## single oxygen vacancy with 2 extra H near the amorphous SiO₂/amorphous InGaZnO₄ heterointerface (model 2), a-SiO₂ side of interface 1, d = 5.7 Å
HSE06 results
remark: one site in one model; a metastable level; the passivant doesn't stay bonded at the defect; this method missed its lab check
transition level above valence band of amorphous InGaZnO4 (+2/0): 1.30 eV

## O vacancy with added NH near the a-Al₂O₃/a-InGaZnO₄ interface, a-Al₂O₃ side of interface 1, d = 0.6 Å
TASK results
remark: one site in one model; the glass itself may hold the carrier; the passivant doesn't stay bonded at the defect; the same calculation in HSE06 missed its lab check
transition level above valence band of amorphous InGaZnO4 (+1/0): 0.59 eV